Computed values

- first-order saddle point along the gas-phase abstraction path from TiF4 + SiH3 to TiF3 + SiH3F, doublet PES: ωB97X-D3(BJ) bond-breaking Ti···F distance 1.86 Å, breaking-bond Ti-F MBO 0.65, d(Si–F) of the forming bond 2.25 Å, Mayer bond order of the forming Si-F bond 0.24
- gaseous Ta(tBu)Cl4, name: (tert-butyl)tetrachlorotantalum: binary-encounter-Bethe (BEB) theory on Hartree-Fock orbitals with an ωB97M-V threshold (remark: not checked against measurements; Hartree-Fock's electronic state may differ from DFT's) Maxwellian EII rate coefficient at kT_e = 2 eV 3.5e-16 m³/s, Maxwellian EII rate coefficient at kT_e = 3 eV 3.6e-15 m³/s, Maxwellian EII rate coefficient at kT_e = 5 eV 2.8e-14 m³/s, Maxwellian EII rate coefficient at kT_e = 10 eV 1.7e-13 m³/s
- monoclinic zirconia (space group P2_1/c, No. 14), point defect Fe_Zr, charge +1, spin 5/2, about C1 symmetry, nucleus: O with 1 Fe at 1.96 Å and 3 Zr at 2.19 to 2.56 Å, 1.96 Å from the atom with the most spin: PBEsol on HSE06 geometries (remark: not a gapped ground state in this method) a_iso(¹⁷O) -3.43 MHz, axial component of the ¹⁷O hyperfine tensor, (A∥ − A_iso)/2 1.52 MHz, nuclear quadrupole coupling constant of ¹⁷O -3.28 MHz, integrated spin magnetization in the atom's Voronoi volume 0.087 electrons
- aqueous species Cu(C3H2O4)(H2O)2⁻, T-shaped, singlet, ligand bound by 1 carboxyl O; ligand, in any protonation state: malonate: ωB97M-V/SMD//B3LYP-D4 with no outer waters Cu–O(carboxyl) Wiberg bond index 0.23, lowest Cu–OH2 Wiberg bond index 0.06, maximum copper–water bond order (Wiberg) 0.17
- cubic titanium nitride (space group Fm-3m, No. 225), vacancy-mediated migration of Na, Ti sublattice, paired with V_Ti, rich limits at the elemental references or the onset of spontaneous vacancy formation, other compounds not considered: DFT-r2SCAN (remark: this method missed its lab check; diffusion in real samples may be far faster) activation energy for diffusion including vacancy formation in the titanium-rich limit 6.02 eV, activation energy for diffusion including vacancy formation in the nitrogen-rich limit 3.80 eV
- 4H-SiC (space group P63mc), Ag on Si's site, on the hexagonal site of Si, net spin 2 μB at charge -1 and 1 μB at charge -2: HISS (remark: the spin is unsure; such values missed their lab check) reorganisation energy λ for q = -1, starting at the q = -2 equilibrium geometry 0.30 eV, HR factor, q = -1, starting at the q = -2 geometry 4.9, effective vibrational energy ħΩ of the charge -1 state along the -1/-2 configuration coordinate 51 meV, reorganisation energy λ for q = -2, starting at the q = -1 equilibrium geometry 0.31 eV, HR factor, q = -2, starting at the q = -1 geometry 4.8, effective vibrational energy ħΩ of the charge -2 state along the -1/-2 configuration coordinate 54 meV
- β-silicon nitride (space group P6_3/m, No. 176), point defect Pd_Si, spin magnetic moments of 1 and 2 μB in charge states +1 and 0, respectively: HISS + one-dimensional multiphonon theory with HSE06 coupling (remark: the spin is unsure; such values missed their lab check badly, and real capture can be far faster) hole capture cross section by direct multiphonon emission at 300 K for the defect in charge state 0 7e-15 cm²
- α-cristobalite SiO2(101) with 4.9 single silanols per nm², reaction O-InMe2* + NH3 → O-InMe(NH2)* + CH4 (co-reactant's ligand exchange; following O-H* + InMe3 → O-InMe2* + CH4; the grafted In is bonded to one O and one OH of the surface), 1.63 nm² cell: transition-state theory on HSE06-D3(BJ)//r2SCAN+rVV10 (remark: r2SCAN+rVV10 missed its lab check on barriers) log k (base 10, s⁻¹) referenced to the adsorbed state, T = 400 °C 3.4
- Al(CH3)2Cp adsorbed on Al-terminated γ-TiAl(110): r2SCAN+rVV10//rev-vdW-DF2 (remark: the same calculation in rev-vdW-DF2 missed its lab check; some starts fell apart, so it may be short-lived; the slab's lower magnetic state isn't used) formation energy (against Al(CH3)2Cp(g)) -1.29 eV, formation energy E_f with respect to solid aluminum and gaseous CH4 and H2 6.59 eV
- clean (110)-oriented RuAl surface, surface Ru atom (bonded to H, 6 Al and 4 Ru, and to Ge of the adsorbate; 0.1 Å above the adsorbate-free surface's top heavy atom; one of 2 alike) beside reacted GeH4 (split into GeH2 (on Ru) and 2 × H (on Ru)), 1.00 nm⁻² coverage: PBEsol ΔSCF on r2SCAN+rVV10 geometries (remark: its lab check passed, but had no case like this; other products may be lower) Ru 3d5/2 chemical shift referenced to the substrate's own Ru 3d5/2 line 0.19 eV
- vacancy-compensated La-doped Pca2₁ ZrO2 (La on 12.5% of cation sites, vacancies on 3.12% of O sites) with the dopants filling adjacent cation planes normal to b in turn, stress-free Zr28La4O62 supercell, lowest-barrier unconstrained polarization reversal pathway found in 32 f.u.: r2SCAN+rVV10 average volume per cation in the transition-state structure 35.37 Å3, calculated bandgap energy (at the transition state) 3.99 eV
- amorphous HfO2 surface with an OH density of 6.7 nm⁻², reaction Hf(NMe2)4 → HfC8H24N4(H)* (in which the surface's O-H bond parts, with what it took from the surface in brackets; Hf(NMe2)4 = tetrakis(dimethylamido)hafnium) at a full inhibitor layer of butanethiol (bound by BuSH + OH* → C4H9S* + H2O; 3.3 per nm²), less one molecule per cell,, 1.19 nm² periodic slab, gas held at 10 Pa: transition-state theory on ωB97M-V//r2SCAN+rVV10 (remark: not checked against measurements; from a constrained structure, not a true saddle; one patch of a glass that a learned potential made; the product can fall back, so it assumes a further step that takes 1 s; with estimated vibrations) log10 of net reaction events per site per second at 150 °C, disregarding competing reactions 4.0, log10 of net reaction events per site per second at 250 °C, disregarding competing reactions -0.1, log10 of net reaction events per site per second at 350 °C, disregarding competing reactions -3.4